Calculated properties

bare Co(0001), surface Co atom (bonded to H and 9 Co, and to Ge of the adsorbate; 0.1 Å above the adsorbate-free surface's top heavy atom; one of 2 alike) beside the adsorbed product of the step GeH4 → GeH3* + H*, coverage 1.19 per nm²
functional: PBEsol ΔSCF on r²SCAN+rVV10 geometries
remark: its lab check passed, but had no case like this; the product may have lower forms; about the mean of a spin-split line
core-level Co 2p3/2 binding-energy shift (relative to the substrate's own line): -0.03 eV

β-SiC, H$_{i}$-Al$_{Si}$ pair, 3C, q = 0, Cs symmetry
functional: RPBE at r²SCAN's lattice
bond length H-C (at the defect): 1.116 Å
bond length Al-H (at the defect): 1.703 Å

TS for N penetration into the Co/Si-terminated CoSi(100) surface, N coverage 1.3 atoms/nm², between the most stable subsurface sites at depths of up to 2.15 Å and 2.15–4.3 Å
functional: rev-vdW-DF2
vibrational frequency of N in the fixed host (lower of two modes across the path): 417 cm⁻¹
vibrational frequency of N in the fixed host (higher of two modes across the path): 836 cm⁻¹

Ga$_{2}$O$_{3}$ in the amorphous phase, O atom (of a hydroxyl; neighbours Ga at 1.87 Å (which has 4 O), Ga at 1.98 Å (5 O); H at 0.967 Å; 0.97 Å from the defect) at interstitial H (charge +1; as a hydroxyl; nearest metals Ga at 2.4 Å, Ga at 2.4 Å, Ga at 2.8 Å, Ga at 3.0 Å and Ga at 3.3 Å)
functional: r²SCAN with a full core hole
remark: such values missed their lab check; a learned potential made the glass
shift of the onset of the O K-edge absorption (relative to the same atom without the defect): 2.32 eV
shift of the centroid of the O K-edge absorption (relative to the same atom without the defect): 0.92 eV

hydroxylated (111) facet of bixbyite-structured Y$_{2}$O$_{3}$ with 3.1 bridged OH groups/nm², band of the bend of OH bonded to three Y (the lower in wavenumber of 2 such; one mode per cell) at the reacting site before the step O-H* + SiMe3(NMe2) → O-SiMe3* + HNMe2, in-plane cell area of 1.9 nm²
functional: PBEsol
remark: not checked against measurements
infrared intensity (per cell, field normal to the surface): 1.8 km/mol

reaction Rh(acac)(cod)* → Rh(acac)* + cod* on Rh(111) precovered with 23.5 B per nm², 1.57 nm² cell, acac: acetylacetonate, cod: 1,5-cyclooctadiene
functional: optB88-vdW//rev-vdW-DF2
remark: the same calculation in rev-vdW-DF2 missed its lab check on clean surfaces' barriers; the layer has a lower arrangement that the search missed; the barrier may be far too high, as the path may not begin at the reactant's lowest pose; the surface itself rearranges; the layer rearranges into a higher form than its reference, and a lower one may exist; the search may have missed a lower arrangement of the layer; the path may rise further; only an estimate, as no saddle converged
energy of the transition state relative to the gas-phase reactant: -2.02 eV

monoclinic HfO$_{2}$ [P2$_{1}$/c, no. 14], H$_{i}$-Ca$_{Hf}$ pair, charge 0, spin 1/2, about C1 symmetry, nucleus: Hf with 7 O at 2.07 to 2.16 Å, 2.07 Å from the atom with the most spin
functional: PBEsol on HSE06 geometries
remark: this charge is never the stable one
net spin on the atom (in its Voronoi cell): -0.012 electrons

amorphous SiO2 with 1.4 free OH per nm², etch step (*O)2SiF2 + HF(g) + H2O(g) → (*O)SiF3 + *OH + H2O(g) (HF breaking the Si-O back bond, with H2O as the proton's relay; once the site has reacted with 1 HF), at the Si that starts bonded to F at 1.58, F at 1.58, O at 1.59 and O at 1.61 Å, whose 1.61 Å bond breaks, 1.45 nm² cell
functional: rev-vdW-DF2//r²SCAN+rVV10
remark: r2SCAN+rVV10 missed its lab check on barriers; one patch of a glass that a learned potential made; one site of one small amorphous model; the surface is metastable, as it has a lower form
activation barrier (from the adsorbed state): 1.04 eV
transition-state energy (relative to the separated reactants): -0.22 eV
reverse barrier (from the adsorbed products): 1.18 eV

amorphous In-Ga oxide (In:Ga = 1:2), O atom (bonded to 3 Ga at 1.86 to 1.95 Å), defect-free, quenched sample 4
functional: r²SCAN
remark: such values missed their lab check; a learned potential made the glass
quadrupole coupling C_Q of ¹⁷O: 3.90 MHz
field-gradient asymmetry η: 0.75

thermal ALD of Mo on Mo(110) from MoH2(EtCp)2, then HI, then H2, doses: 10 Pa for 2 s then 100 Pa for 10 s then 100 Pa for 10 s, with 5 s purges
functional: a mean-field microkinetic model on RPBE//rev-vdW-DF2 (worse than guessing on published processes)
remark: this model missed its lab check; the precursor already loosens a ligand as it lands; the model has no sink for the precursor's carbon, so any that stays limits growth; unlimited, CVD-like growth from an endless supply of gas, with solid Mo2C favoured
net Mo growth per cycle (100 °C): 0.24 atoms/nm²

zinc-blende AlAs [F-43m], O on As's site next to Si on Al's site, in its lowest form at each charge
functional: r²SCAN
remark: not checked against measurements
lowest principal value of the elastic dipole (positive if it expands the crystal) (charge 0): -18.7 eV
middle principal value of the elastic dipole (positive if it expands the crystal) (charge 0): -18.7 eV
highest principal value of the elastic dipole (positive if it expands the crystal) (charge 0): 0.2 eV

α-Al2O3 [R-3c], Cl on O's site next to Zr on Al's site, charge +1, spin 1/2, about C1 symmetry, nucleus: Al with 6 O at 1.84 to 2.00 Å, 3.46 Å from the atom with the most spin
functional: HSE06
remark: the isotropic part lacks core polarization
principal ²⁷Al hyperfine value (smallest in size): 20.2 MHz
principal ²⁷Al hyperfine value (middle in size): 20.6 MHz
principal ²⁷Al hyperfine value (largest in size): 24.5 MHz

perovskite SrZrO$_{3}$ supercell of 8 formula units with 1 Zr replaced by Ga and another 1 by Ta, lowest-energy config. found, stress = 0, SG P$\bar{1}$, pseudocubic a ≤ b ≤ c
functional: LDA
remark: the same calculation in PBEsol on the r2SCAN+rVV10 structure missed its lab check
optical permittivity along a: 4.67
optical permittivity along b: 4.69
optical permittivity along c: 4.66

β-Si$_{3}$N$_{4}$ [P6$_{3}$/m, no. 176], Ti$_{Si}$-Al$_{Si}$ pair, charge 0, spin 1/2, about C1 symmetry, nucleus: Si with 4 N at 1.72 to 1.77 Å, 1.77 Å from the atom with the most spin, the higher in isotropic coupling's size of 2 such
functional: HSE06
remark: the isotropic part lacks core polarization
principal ²⁹Si hyperfine value (smallest in size): 25.0 MHz
principal ²⁹Si hyperfine value (middle in size): 25.3 MHz
principal ²⁹Si hyperfine value (largest in size): 25.6 MHz

reaction Hf(cyclo[C(CH2)CHCHCHCH])(MeCp)* → Hf(MeCp)* + cyclo[C(CH2)CHCHCHCH]* on Si-terminated HfSi(210) (axes b < c < a)
functional: optB88-vdW//rev-vdW-DF2
remark: the same calculation in rev-vdW-DF2 missed its lab check; an adsorbate's ring lies on the surface, and has nearly left its metal
activation barrier from the adsorbed reactant: 0.80 eV

third transition state of the Ge-O bond rupture mechanism in the wet etching of GeO$_{2}$ by aqueous HF$_{2}$⁻ (cluster model Ge(OH)$_{3}$-OGe(OH)$_{3}$), 1 further explicit water, etchant at 1 mol/L, associative path; at this point: Ge-O breaks
functional: ωB97M-V/SMD//B3LYP-D4
Ge-O Wiberg bond order (bond to the leaving group): 0.09
intrinsic atomic orbital charge on the central Ge: 1.82 e
intrinsic atomic orbital charge on the leaving O: -0.86 e